Calculations on PbLi2Se3 (Cmc2_1, no. 36) with r²SCAN+rVV10 yield a ΔHf of -0.79 eV atom⁻¹.
With r²SCAN+rVV10, we obtain for Cs2KNi3RhTe6 (R-3m) a ΔHf of -0.58 eV atom⁻¹.
With r²SCAN+rVV10, we obtain for Al3AuFe3Cs4H18 (P-1, no. 2) a ΔHf of -0.23 eV atom⁻¹.
With r²SCAN, we obtain for brannerite-type V2MnO6 (C2/m, no. 12) a ΔHf of -2.46 eV atom⁻¹. When it is measured, the formation enthalpy is -477.9 kcal/mol (298 K, calorimetry).
With r²SCAN, we obtain for ReLaN2 (I-42d, no. 122) a ΔHf of -0.55 eV atom⁻¹.
Calculations on Heusler AlCu2Sc with GGA-PBEsol yield a ΔHf of -0.43 eV atom⁻¹.
Calculations on Ti2YLaO5S2 (P4/nmm, no. 129) with r²SCAN yield a ΔHf of -3.19 eV atom⁻¹.
With r²SCAN+U, we obtain for ZnCu3O4 (P-43n, no. 218) a ΔHf of -0.98 eV atom⁻¹.